Computed values

GaAl2B2As5 in R3m, on the lattice of InAl2B2As5 by HSE06 => calculated smallest direct gap 0.923 eV
Hf1 S4 Se2 Ti2 in P-3m1, trigonal, lattice parameters set to HfZr2S4Se2 values by HSEsol => calculated smallest direct gap 1.007 eV, median energy of the optical transitions 3.426 eV
Ag2 Cu1 Fr1 S2 in C2/m, monoclinic by HSE06 => calculated smallest direct gap 3.221 eV, shear modulus (Hill average) 5.43 GPa, Young's modulus (Hill average) 14.26 GPa, Poisson's ratio (Hill average) 0.312, longitudinal speed of sound in a polycrystal 2.054 km/s, transverse speed of sound in a polycrystal 1.072 km/s
KH2I in P21/m by DSH => calculated smallest direct gap 7.569 eV